Simulation summary

Formula & Space group & Method & Result \\
\hline
orthorhombic FeMnPd₂ & Pmmm & PBEsol & net magnetic moment μ 0.00 Bohr magnetons per atom \\
Al2PAs & Cm & HSE06 & theoretical E_gap 2.09 eV \\